First-principles data

double perovskite Cs2NaBiCl6 by r²SCAN+rVV10 -> bulk over shear modulus 1.82, longitudinal sound speed 3.29 km/s, transverse sound speed 1.85 km/s, mean sound speed 2.06 km/s, Debye temperature 195 K, minimum lattice thermal conductivity 0.39 W/(m K)
La6PTe3S2 (space group C2/m, No. 12) by r²SCAN+rVV10 -> shear modulus 37.9 GPa, Young's modulus 96.3 GPa, Poisson ratio 0.27, density 6.11 g/cm³, hydrostatic bulk modulus 69.7 GPa, universal anisotropy index 1.8
Rb2GaAlS4 (space group Fddd) by r²SCAN+rVV10 -> electrons per atom (filled shells, Rb 4p) 6.0, band centre from the valence band top (filled shells, Rb 4p) -10.18 eV, electrons per atom (filled shells, Ga 4s) 0.9, band centre from the valence band top (filled shells, Ga 4s) -7.11 eV, electrons per atom (filled shells, Ga 4p) 1.7, electrons per atom (filled shells, Al 3p) 1.7
K2Ti4O9 (space group C2/m, No. 12) by r²SCAN -> elastic constant (C44) 59.9 GPa, elastic constant (C55) 42.8 GPa, elastic constant (C66) 25.1 GPa, elastic constant (C15) 4.2 GPa, elastic constant (C25) 3.5 GPa, elastic constant (C35) -32.5 GPa
BaSr(SeO3)2 (space group R-3, No. 148) by r²SCAN -> r2SCAN gap without the coupling 4.72 eV
SbTeCl (space group P63mc, No. 186) by HSE06 -> computed band gap 1.47 eV
CaIrIn3 (space group Pnma, No. 62) by r²SCAN -> states at the Fermi level per eV per atom of its element (Ca 3d) 0.36, states at the Fermi level per eV per atom of its element (Ir 5d) 0.52, states at the Fermi level per eV per atom of its element (In 5s) 0.048, states at the Fermi level per eV per atom of its element (In 5p) 0.42
MgHf2ZrN4 (space group Imma, No. 74) by r²SCAN -> energy of formation -1.79 eV/atom
Ba2VN3 (space group Cmce, No. 64) by r²SCAN -> energy of formation -1.30 eV/atom
SrNiGe (space group C2/m, No. 12) by r²SCAN -> elastic constant (C44) 17.6 GPa, elastic constant (C55) 26.4 GPa, elastic constant (C66) 29.6 GPa, elastic constant (C15) 2.0 GPa, elastic constant (C25) 6.9 GPa, elastic constant (C35) 0.7 GPa
Cs3SrCu2Br9 (space group P-3m1, No. 164) by HSE06 -> sizes of the largest moments within atomic spheres (Cu) 0.60 μB
MnAu5 (space group P-62m, No. 189) by r²SCAN -> bulk modulus 141 GPa